Relaxed structures from a DFT study of interstitial Na at the Zn core of the 30° Shockley partial in ZnTe (F-43m)

They can include metastable forms and reference structures, such as a clean host or a free molecule. Learned potentials proposed many of the starting structures, and made any amorphous part.

The defect in the dipole's cell (NaTe288Zn288, net moment 1 μB), relaxed in r2SCAN:
577
Lattice="23.1802 -21.2111 1.0321 21.8721 21.2111 -1.1864 0 0 17.2967" pbc="T T T"
Te 11.874 10.107 -0.561
Zn 29.392 11.076 -0.529
Te 29.391 13.698 -0.492
Te 16.929 6.584 -0.388
Te 24.455 6.619 -0.352
Zn 19.424 7.466 -0.352
Zn 26.932 7.527 -0.417
Te 19.411 10.123 -0.381
Te 26.909 10.162 -0.433
Zn 14.38 10.975 -0.448
Zn 21.91 11.013 -0.377
Te 14.409 13.651 -0.435
Te 21.924 13.664 -0.35
Zn 24.425 14.566 -0.384
Zn 24.519 3.976 -0.269
Zn 16.931 14.476 -0.348
Te 24.464 17.209 -0.31
Zn 19.549 18.094 -0.246
Te 27.188 -0.454 -0.057
Zn 22.23 0.437 -0.073
Zn 29.627 0.453 -0.09
Zn 14.736 0.342 0
Zn 19.898 -3.096 0.108
Te 17.426 -3.982 0.171
Zn 27.412 -3.097 0.152
Te 32.59 -3.901 0.267
Te 15.009 -7.512 0.353
Zn 32.561 -6.591 0.376
Zn 12.476 -3.078 0.353
Zn 10.018 -6.625 0.589
Te 10.002 -4.021 0.641
Zn 35.125 -3.109 0.681
Te 40.22 -4.07 0.842
Zn 5.097 -3.087 0.81
Zn 33.135 0.747 0.775
Te 42.838 -0.462 0.909
Te 5.182 -0.44 0.93
Te 35.439 -0.469 1.003
Zn 2.741 0.463 1.031
Zn 40.401 0.477 1.027
Te 40.552 3.109 1.186
Zn 5.521 3.975 1.279
Zn 35.654 4.084 1.321
Te 35.674 6.699 1.4
Zn 8.108 7.464 1.486
Te 10.689 2.972 1.567
Te 33.176 3.252 1.556
Zn 30.646 7.606 1.618
Te 30.646 10.221 1.626
Zn 13.172 3.894 1.722
Te 13.151 6.57 1.676
Te 28.192 6.649 1.74
Te 15.648 10.114 1.726
Zn 25.657 11.041 1.737
Zn 28.158 14.586 1.686
Zn 28.241 4.012 1.789
Te 20.701 6.604 1.819
Zn 15.651 7.447 1.76
Zn 23.188 7.495 1.807
Te 23.166 10.141 1.783
Zn 18.155 10.978 1.784
Te 18.184 13.636 1.815
Te 25.662 13.68 1.767
Zn 20.687 14.539 1.82
Te 18.285 3.071 1.88
Te 25.786 3.091 1.9
Zn 20.766 3.955 1.901
Te 20.749 17.192 1.906
Zn 23.256 18.107 1.871
Te 31.063 -0.383 2.027
Zn 11.174 0.299 1.983
Te 23.491 -0.452 2.109
Zn 18.499 0.428 2.098
Zn 25.948 0.452 2.087
Te 16.051 -0.472 2.169
Te 26.155 -18.1 2.285
Zn 21.192 -17.203 2.315
Te 21.171 -3.979 2.279
Te 28.743 -3.954 2.328
Zn 16.168 -3.106 2.337
Zn 23.651 -3.096 2.266
Zn 31.231 -3.03 2.346
Te 21.253 -14.561 2.391
Te 28.755 -14.575 2.406
Zn 23.762 -13.675 2.375
Te 23.778 -11.025 2.397
Zn 18.781 -10.139 2.433
Zn 26.284 -10.149 2.418
Te 18.751 -7.503 2.411
Te 26.275 -7.493 2.381
Zn 21.237 -6.621 2.365
Zn 28.778 -6.619 2.432
Zn 16.297 -13.648 2.476
Te 31.301 -11.068 2.508
Te 16.288 -11.022 2.511
Zn 13.756 -6.643 2.53
Te 13.717 -4.028 2.483
Zn 33.806 -10.193 2.613
Te 33.82 -7.507 2.559
Zn 11.279 -10.137 2.68
Te 11.267 -7.521 2.724
Zn 36.337 -6.679 2.758
Te 36.394 -4.008 2.837
Zn 8.812 -3.098 2.847
Te 6.308 -3.996 2.947
Zn 38.914 -3.126 2.955
Te 8.862 -0.475 3.084
Te 39.101 -0.467 3.126
Zn 6.444 0.483 3.085
Zn 44.088 0.459 3.089
Te 1.487 -0.449 3.18
Zn 36.666 0.519 3.177
Te 6.778 3.111 3.445
Zn 39.34 4.023 3.364
Te 36.84 3.137 3.469
Zn 9.369 3.919 3.641
Zn 34.423 7.576 3.581
Zn 31.904 4.103 3.73
Te 9.353 6.59 3.672
Te 31.927 6.718 3.744
Zn 11.873 7.436 3.819
Te 11.879 10.122 3.764
Zn 29.389 11.082 3.801
Te 29.39 13.702 3.837
Te 14.508 3.049 3.939
Te 16.932 6.594 3.941
Zn 26.931 7.525 3.904
Te 19.416 10.118 3.949
Te 26.909 10.162 3.892
Zn 14.386 10.985 3.88
Zn 21.913 11.013 3.949
Te 14.414 13.656 3.893
Zn 24.428 14.565 3.941
Te 29.495 3.127 3.967
Zn 16.994 3.936 4.024
Zn 24.52 3.98 4.049
Te 24.453 6.622 3.972
Zn 19.429 7.466 3.977
Te 21.927 13.662 3.975
Zn 16.925 14.522 3.967
Te 24.472 17.208 4.014
Zn 29.713 0.504 4.147
Te 22.05 3.081 4.079
Zn 19.513 18.094 4.069
Te 27.265 -0.443 4.244
Te 12.356 -0.498 4.311
Te 19.773 -0.455 4.273
Zn 14.79 0.422 4.32
Zn 22.231 0.44 4.253
Te 24.944 -3.97 4.441
Zn 19.904 -3.097 4.433
Te 22.408 -18.106 4.467
Zn 24.931 -17.209 4.455
Te 25 -14.559 4.533
Te 22.505 -7.497 4.53
Zn 25.001 -6.621 4.531
Te 17.436 -3.991 4.499
Zn 27.436 -3.092 4.46
Te 17.52 -14.555 4.625
Zn 20.02 -13.667 4.562
Zn 27.522 -13.691 4.57
Te 20.027 -11.026 4.589
Te 27.541 -11.029 4.586
Zn 22.526 -10.144 4.559
Te 30.06 -7.495 4.61
Zn 17.492 -6.624 4.577
Te 32.575 -3.898 4.576
Zn 12.458 -3.107 4.636
Zn 30.057 -10.174 4.663
Zn 15.035 -10.146 4.686
Te 15.013 -7.524 4.681
Zn 32.56 -6.591 4.691
Te 12.538 -11.015 4.82
Zn 10.022 -6.641 4.91
Te 10.004 -4.03 4.981
Zn 35.105 -3.135 4.99
Te 40.174 -4.026 5.086
Zn 5.104 -3.088 5.13
Te 42.828 -0.46 5.236
Te 5.192 -0.441 5.239
Te 35.37 -0.452 5.301
Zn 2.751 0.465 5.347
Zn 40.374 0.46 5.289
Zn 10.047 0.301 5.407
Te 40.55 3.101 5.506
Zn 5.538 3.972 5.619
Zn 35.683 4.102 5.659
Te 35.674 6.711 5.729
Zn 33.165 0.737 5.837
Te 10.587 2.966 5.809
Zn 8.118 7.449 5.844
Te 33.177 3.292 5.907
Zn 30.662 7.579 5.921
Te 30.653 10.2 5.94
Te 13.126 6.52 6
Zn 28.149 14.581 6.016
Zn 13.136 3.813 6.055
Zn 28.234 4.017 6.124
Te 20.704 6.604 6.147
Te 28.197 6.649 6.062
Zn 15.626 7.426 6.088
Zn 23.19 7.494 6.133
Te 15.639 10.102 6.052
Te 23.165 10.139 6.11
Zn 18.145 10.977 6.103
Zn 25.656 11.036 6.062
Te 18.178 13.639 6.122
Te 25.657 13.674 6.093
Zn 20.684 14.538 6.142
Te 18.293 3.071 6.208
Te 25.786 3.089 6.22
Zn 20.772 3.956 6.227
Te 20.747 17.193 6.212
Zn 23.258 18.107 6.189
Te 23.513 -0.449 6.423
Te 30.962 -0.436 6.392
Zn 18.502 0.427 6.415
Zn 25.98 0.45 6.384
Te 16.055 -0.466 6.485
Te 26.167 -18.1 6.609
Zn 21.186 -17.203 6.636
Te 21.177 -3.975 6.604
Zn 16.155 -3.105 6.648
Zn 23.659 -3.094 6.585
Te 21.252 -14.561 6.714
Te 28.761 -14.577 6.737
Zn 23.76 -13.675 6.697
Te 23.777 -11.025 6.72
Zn 26.283 -10.151 6.74
Te 18.753 -7.5 6.738
Te 26.272 -7.494 6.704
Zn 21.241 -6.618 6.688
Te 28.737 -3.963 6.654
Zn 31.244 -3.103 6.691
Zn 16.302 -13.642 6.801
Te 31.303 -11.076 6.843
Te 16.29 -11.018 6.838
Zn 18.783 -10.135 6.757
Zn 13.753 -6.629 6.844
Zn 28.776 -6.628 6.751
Te 13.702 -4.014 6.799
Zn 33.803 -10.188 6.937
Te 33.818 -7.501 6.881
Zn 11.28 -10.14 7.001
Te 11.268 -7.522 7.051
Zn 36.335 -6.671 7.075
Te 36.387 -3.995 7.16
Zn 8.773 -3.061 7.153
Zn 38.916 -3.127 7.227
Te 6.291 -4.007 7.275
Te 39.084 -0.464 7.423
Zn 6.483 0.395 7.408
Zn 44.096 0.459 7.4
Te 8.874 -0.508 7.545
Te 1.497 -0.448 7.5
Zn 36.652 0.516 7.479
Zn 39.344 4.026 7.677
Te 6.764 3.059 7.782
Te 36.843 3.132 7.801
Zn 34.425 7.581 7.915
Zn 9.356 3.787 7.987
Te 9.362 6.51 8.014
Zn 31.886 4.127 8.093
Te 31.923 6.732 8.077
Zn 11.861 7.424 8.136
Te 11.874 10.113 8.084
Zn 29.396 11.067 8.119
Zn 26.933 7.525 8.23
Te 26.911 10.159 8.215
Zn 14.379 10.986 8.202
Te 14.405 13.665 8.217
Te 29.393 13.69 8.157
Te 14.492 3.009 8.266
Te 29.488 3.125 8.299
Zn 16.968 3.922 8.338
Te 16.928 6.584 8.26
Te 24.457 6.618 8.296
Zn 19.424 7.466 8.299
Te 19.412 10.123 8.27
Zn 21.909 11.013 8.273
Te 21.924 13.664 8.299
Zn 16.926 14.496 8.282
Zn 24.425 14.566 8.265
Te 24.464 17.209 8.34
Te 22.052 3.078 8.403
Zn 24.52 3.976 8.374
Zn 19.538 18.095 8.38
Te 12.338 -0.552 8.505
Zn 29.667 0.505 8.53
Te 19.771 -0.454 8.595
Te 27.236 -0.452 8.576
Zn 14.735 0.341 8.648
Zn 22.235 0.436 8.567
Te 22.408 -18.105 8.786
Zn 24.931 -17.21 8.773
Te 17.427 -3.983 8.818
Te 24.938 -3.975 8.765
Zn 19.899 -3.096 8.754
Zn 27.428 -3.101 8.787
Te 17.519 -14.554 8.949
Te 24.997 -14.559 8.855
Zn 20.021 -13.668 8.884
Zn 27.516 -13.687 8.891
Te 20.027 -11.028 8.914
Te 27.538 -11.026 8.909
Zn 22.525 -10.146 8.883
Te 22.503 -7.5 8.854
Te 30.057 -7.49 8.934
Zn 17.488 -6.618 8.901
Zn 24.999 -6.626 8.856
Te 32.582 -3.908 8.92
Zn 30.053 -10.165 8.982
Zn 15.035 -10.139 9.011
Te 15.008 -7.515 9.001
Zn 32.561 -6.602 9.019
Zn 12.476 -3.08 9.002
Te 12.538 -11.012 9.146
Zn 10.019 -6.629 9.237
Te 10.003 -4.024 9.291
Te 40.201 -4.044 9.349
Zn 35.112 -3.119 9.315
Zn 5.097 -3.085 9.46
Zn 40.401 0.497 9.526
Te 42.832 -0.459 9.552
Te 5.184 -0.439 9.579
Te 35.353 -0.44 9.624
Zn 2.744 0.464 9.678
Te 40.55 3.116 9.828
Zn 5.522 3.975 9.927
Zn 35.678 4.098 9.994
Te 35.671 6.708 10.06
Zn 8.11 7.465 10.133
Zn 33.15 0.739 10.213
Te 10.689 2.972 10.215
Te 33.171 3.293 10.249
Te 13.151 6.572 10.323
Zn 30.659 7.58 10.262
Te 30.652 10.2 10.268
Zn 28.158 14.586 10.332
Zn 13.172 3.895 10.369
Te 28.194 6.649 10.388
Zn 15.652 7.447 10.408
Te 15.649 10.116 10.371
Te 23.166 10.14 10.432
Zn 18.152 10.99 10.429
Zn 25.658 11.039 10.385
Te 25.662 13.679 10.415
Te 18.286 3.07 10.527
Te 25.781 3.086 10.546
Zn 20.767 3.954 10.549
Zn 28.227 4.018 10.461
Te 20.701 6.604 10.468
Zn 23.189 7.494 10.455
Te 18.177 13.654 10.45
Zn 20.686 14.542 10.465
Te 20.734 17.196 10.541
Zn 23.248 18.108 10.515
Zn 11.173 0.299 10.631
Te 23.498 -0.454 10.747
Te 30.945 -0.438 10.729
Zn 18.5 0.427 10.743
Zn 25.958 0.448 10.719
Te 16.052 -0.473 10.816
Te 26.157 -18.1 10.932
Te 21.172 -3.979 10.925
Zn 23.653 -3.098 10.91
Zn 21.193 -17.2 10.958
Te 21.251 -14.559 11.038
Zn 23.761 -13.677 11.022
Te 23.775 -11.027 11.045
Te 26.267 -7.499 11.03
Zn 21.238 -6.622 11.011
Te 28.719 -3.971 10.982
Zn 16.168 -3.107 10.985
Zn 31.215 -3.103 11.01
Te 28.756 -14.574 11.054
Zn 16.301 -13.646 11.128
Zn 26.281 -10.156 11.066
Zn 18.78 -10.139 11.081
Te 18.75 -7.503 11.059
Zn 28.771 -6.638 11.081
Te 13.717 -4.031 11.132
Te 31.302 -11.067 11.156
Te 16.287 -11.021 11.162
Te 33.822 -7.503 11.209
Zn 13.756 -6.646 11.179
Zn 33.809 -10.194 11.26
Zn 11.28 -10.144 11.329
Te 11.268 -7.527 11.372
Zn 36.336 -6.665 11.409
Te 36.383 -3.967 11.508
Zn 38.991 -3.155 11.458
Zn 8.811 -3.099 11.495
Te 6.307 -3.997 11.595
Te 8.862 -0.475 11.733
Te 39.095 -0.421 11.698
Zn 6.443 0.483 11.735
Zn 44.089 0.467 11.725
Te 1.485 -0.448 11.824
Zn 36.591 0.532 11.835
Zn 39.334 4.013 12.014
Te 6.778 3.111 12.094
Te 36.827 3.138 12.145
Zn 34.419 7.575 12.249
Zn 9.369 3.918 12.289
Te 9.353 6.589 12.321
Te 31.921 6.719 12.41
Te 11.878 10.12 12.413
Zn 29.39 11.079 12.439
Zn 31.887 4.105 12.453
Zn 11.873 7.433 12.467
Te 26.91 10.16 12.539
Zn 14.386 10.975 12.525
Te 14.413 13.653 12.533
Te 29.39 13.7 12.48
Te 14.508 3.049 12.586
Te 29.477 3.126 12.629
Te 16.933 6.593 12.587
Te 24.454 6.619 12.619
Zn 19.429 7.47 12.624
Zn 26.931 7.524 12.558
Te 19.414 10.126 12.593
Zn 21.912 11.014 12.596
Te 21.924 13.665 12.621
Zn 16.921 14.51 12.61
Zn 24.426 14.567 12.588
Te 22.05 3.079 12.726
Zn 16.995 3.935 12.671
Zn 24.52 3.976 12.703
Te 24.463 17.21 12.66
Zn 19.528 18.102 12.714
Te 19.773 -0.457 12.917
Te 27.22 -0.453 12.902
Zn 22.232 0.437 12.894
Zn 29.655 0.51 12.863
Te 12.357 -0.498 12.959
Zn 14.79 0.421 12.967
Te 22.406 -18.102 13.112
Zn 24.931 -17.21 13.102
Te 17.435 -3.992 13.147
Te 24.93 -3.978 13.091
Zn 19.904 -3.099 13.08
Zn 27.418 -3.1 13.121
Te 24.998 -14.561 13.181
Zn 20.017 -13.673 13.21
Zn 27.52 -13.697 13.219
Te 20.023 -11.031 13.238
Te 27.536 -11.036 13.235
Zn 22.521 -10.149 13.207
Te 22.498 -7.503 13.178
Zn 17.491 -6.626 13.226
Zn 24.993 -6.629 13.181
Te 17.516 -14.564 13.276
Zn 30.053 -10.187 13.313
Zn 15.034 -10.149 13.339
Te 15.012 -7.526 13.331
Te 30.047 -7.51 13.263
Zn 32.551 -6.633 13.349
Te 32.51 -3.937 13.253
Zn 12.458 -3.107 13.283
Te 12.536 -11.016 13.473
Zn 10.023 -6.643 13.556
Te 10.004 -4.031 13.628
Te 40.17 -4.018 13.725
Zn 34.963 -3.095 13.667
Zn 5.098 -3.089 13.776
Na 37.694 -1.951 13.83
Te 42.834 -0.457 13.873
Te 5.189 -0.441 13.886
Zn 40.386 0.46 13.927
Te 35.159 -0.365 13.978
Zn 2.746 0.464 13.995
Zn 10.047 0.3 14.055
Te 40.547 3.094 14.155
Zn 5.537 3.97 14.268
Zn 35.638 4.091 14.353
Te 35.67 6.703 14.39
Te 10.587 2.965 14.458
Zn 8.117 7.445 14.494
Te 33.152 3.279 14.603
Te 13.127 6.518 14.649
Zn 30.647 7.602 14.574
Te 30.647 10.218 14.586
Zn 13.136 3.812 14.703
Te 28.192 6.647 14.713
Zn 15.627 7.422 14.735
Te 15.64 10.098 14.697
Zn 18.144 10.981 14.75
Zn 25.656 11.037 14.709
Te 25.656 13.674 14.739
Zn 28.149 14.581 14.66
Zn 28.237 4.011 14.81
Te 20.704 6.604 14.792
Zn 23.19 7.493 14.781
Te 23.165 10.139 14.756
Te 18.174 13.648 14.771
Zn 20.684 14.539 14.79
Zn 23.252 18.108 14.839
Te 18.293 3.07 14.856
Te 25.783 3.089 14.874
Zn 20.772 3.955 14.876
Te 20.736 17.194 14.865
Te 30.873 -0.455 15.048
Zn 25.95 0.45 15.048
Te 16.057 -0.465 15.132
Te 23.491 -0.454 15.074
Zn 18.505 0.426 15.062
Zn 23.65 -3.098 15.239
Te 26.165 -18.101 15.257
Zn 21.185 -17.207 15.284
Zn 23.757 -13.68 15.345
Zn 21.237 -6.623 15.338
Te 21.17 -3.98 15.253
Te 28.705 -3.98 15.313
Zn 16.156 -3.105 15.296
Te 21.248 -14.566 15.362
Te 28.759 -14.58 15.386
Te 23.771 -11.031 15.369
Zn 26.277 -10.159 15.389
Zn 18.78 -10.14 15.407
Te 18.75 -7.505 15.387
Te 26.261 -7.504 15.354
Zn 28.763 -6.64 15.407
Te 13.702 -4.012 15.447
Zn 31.195 -3.09 15.379
Zn 33.121 0.795 15.428
Zn 16.297 -13.652 15.456
Te 31.302 -11.081 15.493
Te 16.289 -11.025 15.489
Te 33.817 -7.511 15.538
Zn 13.754 -6.627 15.493
Zn 33.804 -10.198 15.59
Zn 11.279 -10.134 15.652
Te 11.268 -7.517 15.699
Zn 36.338 -6.699 15.719
Te 36.391 -4.01 15.811
Zn 8.771 -3.062 15.799
Te 6.289 -4.007 15.919
Zn 39.021 -3.219 16.036
Te 39.145 -0.485 16.109
Te 1.492 -0.448 16.148
Zn 6.481 0.393 16.055
Zn 36.66 0.448 16.137
Zn 44.091 0.463 16.053
Te 8.873 -0.508 16.192
Zn 39.332 4.007 16.333
Te 6.763 3.057 16.431
Te 36.847 3.088 16.448
Zn 9.355 3.784 16.635
Zn 34.417 7.592 16.567
Te 9.361 6.507 16.663
Te 31.905 6.79 16.731
Zn 31.907 4.199 16.76
Zn 11.861 7.419 16.785
Te 14.493 3.009 16.915
Te 29.512 3.109 16.951
Zn 16.969 3.922 16.987
Te 22.05 3.079 17.053
Te 12.339 -0.55 17.152
Te 19.767 -0.454 17.246
Te 22.406 -18.104 17.436
Zn 24.93 -17.211 17.422
Te 24.926 -3.982 17.418
Te 24.996 -14.56 17.503
Zn 20.017 -13.676 17.535
Zn 27.515 -13.688 17.54
Zn 22.522 -10.151 17.533
Te 22.498 -7.505 17.504
Zn 24.993 -6.631 17.507
Te 17.518 -14.569 17.599
Te 20.024 -11.034 17.563
Te 27.538 -11.027 17.557
Zn 30.052 -10.163 17.632
Te 30.058 -7.489 17.583
Zn 17.489 -6.617 17.55
Zn 15.037 -10.136 17.659
Te 12.54 -11.001 17.795
